First-principles data

r²SCAN run on Pd8Si2P (space group P-1) finished: lattice constant a = 4.021 Å, lattice constant b = 5.596 Å, c lattice constant = 7.611 Å
HSE06 run on double perovskite Ba2TmNbO6 (remark: doubtful: the cells may be in different spin or electronic states, so their differences needn't come from the stated change) finished: density of states N(E) averaged over approximately EF ± 0.4 eV = 0.418 states/eV per atom
PBEsol run on CuAg3O4 (space group #69) finished: bulk modulus = 128 GPa
PET-MAD-S 1.6 (machine-learned potential) run on Ti3TaCoAl5 (space group P4mm), neutral Al-on-Ti antisite (site 2 of 3), 40-atom cell, from the pure elements finished: ΔEf = 0.33 eV
MACE-MPA-0 (machine-learned potential) run on Sc3GaO (space group #63) finished: bulk modulus = 95 GPa
LDA run on LiAuS2(100) slab (space group #12), 13.4 Å slab finished: ionization energy = 6.15 eV
MN12-L run on MgCuP (space group #129), P-site Si, x_Si = 25% finished: calculated max. energy gap near EF = 0.343 eV, calculated gap between the highest occupied and lowest unoccupied levels = 0.000 eV
PET-OMAD-S (machine-learned potential) run on HfZr3NbN5 (space group I4mm) finished: bulk modulus = 257 GPa